Calculated properties

| Compound | Space group | Theory | Lattice parameter along the a axis [angstrom] | c-axis lattice parameter [angstrom] | Density [g cm⁻³] | Average nearest-neighbour interatomic distance [angstrom] | Minimum distance between any two atoms [angstrom] |
|---|---|---|---|---|---|---|---|
| Mg3SSeTe | P3m1 | DFT (PBE) | 4.277 | 10.55 | 3.096 | 2.567 | 2.462 |